First-principles data

At the r2SCAN level, MoNiPt6 (C2/m) shows an elastic modulus c11 of 369 GPa, an elastic modulus c12 of 209 GPa, an elastic modulus c13 of 189 GPa, an elastic modulus c22 of 357 GPa, an elastic modulus c23 of 215 GPa and an elastic modulus c33 of 389 GPa.

At the r2SCAN level, CaNiP2V (I-4m2) shows an elastic modulus c11 of 182 GPa, an elastic modulus c12 of 55.7 GPa, an elastic modulus c13 of 51.4 GPa, an elastic modulus c33 of 62.6 GPa, an elastic modulus c44 of 27.6 GPa and an elastic modulus c66 of 71.9 GPa.

At the r2SCAN level, CoMn2Si (I4/mmm) shows an elastic modulus c11 of 314 GPa, an elastic modulus c12 of 92.2 GPa, an elastic modulus c13 of 115 GPa, an elastic modulus c33 of 215 GPa, an elastic modulus c44 of 137 GPa and an elastic modulus c66 of 88.8 GPa.

At the r2SCAN+U level, double perovskite CoLa2O6Ru shows an elastic modulus c44 of 66.1 GPa, an elastic modulus c55 of 50.1 GPa, an elastic modulus c66 of 59.3 GPa, an elastic modulus c15 of 7.8 GPa, an elastic modulus c25 of -9.1 GPa and an elastic modulus c35 of 6.7 GPa.

At the r2SCAN+rVV10 level, C12H12N2O2 (P2_1/c) shows an elastic modulus c11 of 26.2 GPa, an elastic modulus c12 of 12.5 GPa, an elastic modulus c13 of 7.7 GPa, an elastic modulus c22 of 15.4 GPa, an elastic modulus c23 of 10.2 GPa and an elastic modulus c33 of 38.6 GPa.

According to r2SCAN, CaO7Ti2Zr (P-1) has an elastic modulus c45 of -0.5 GPa, an elastic modulus c46 of 0.5 GPa and an elastic modulus c56 of -1.5 GPa.

At the r2SCAN level, Ca5YMg6 (Immm) shows an elastic modulus c11 of 62.9 GPa, an elastic modulus c12 of 23.8 GPa, an elastic modulus c13 of 0.1 GPa, an elastic modulus c22 of 40.4 GPa, an elastic modulus c23 of 23.7 GPa and an elastic modulus c33 of 63.1 GPa.

At the r2SCAN level, ScRh2Zn (Fm-3m) shows an elastic modulus c11 of 244 GPa, an elastic modulus c12 of 131 GPa and an elastic modulus c44 of 80.8 GPa.

At the r2SCAN level, GdAl2Si2 (P-3m1) shows an elastic modulus c11 of 137 GPa, an elastic modulus c12 of 51.9 GPa, an elastic modulus c13 of 55.3 GPa, an elastic modulus c33 of 134 GPa, an elastic modulus c44 of 56.0 GPa and an elastic modulus c14 of 17.2 GPa.

At the r2SCAN level, Al2CrS4 (P-1) shows an elastic modulus c45 of -5.7 GPa, an elastic modulus c46 of 0.0 GPa and an elastic modulus c56 of -3.3 GPa.

According to r2SCAN+U, O6TiV2 (Cm) has an elastic modulus c44 of 80.3 GPa, an elastic modulus c55 of 95.6 GPa, an elastic modulus c66 of 52.4 GPa, an elastic modulus c15 of -31.5 GPa, an elastic modulus c25 of -36.8 GPa and an elastic modulus c35 of -53.3 GPa.

At the r2SCAN+rVV10 level, C13H24OS2 (P2_1) shows an elastic modulus c44 of 6.6 GPa, an elastic modulus c55 of 5.9 GPa, an elastic modulus c66 of 9.0 GPa, an elastic modulus c15 of -1.8 GPa, an elastic modulus c25 of 0.6 GPa and an elastic modulus c35 of -0.2 GPa.